Crystal	Space group	Case	Functional	Average phonon linewidth-to-frequency ratio at 300 K from the Boltzmann transport equation using a machine-learned potential with the mass of one element altered [%]	Relative coherence contribution to the lattice thermal conductivity at 300 K (BTE, machine-learned potential, mass of one element modified) [%]	Proportion of heat-carrying phonon scattering due to 4-phonon interactions at 300 K (Peierls-Boltzmann equation, machine-learning force field, one element assigned a different mass) [%]	Phonon mean free path at 50% cumulative lattice thermal conductivity at 300 K (BTE, machine-learning potential, one element's mass changed) [nm]
CsPuO4	P21/c, No. 14	temperature: 300, mass of: Cs, mass: 204.0	Boltzmann equation in PET-OMat, on a structure that the potential relaxed and DFT didn't, with Cs's mass set to 204	4.03	24.26	18.5	1.8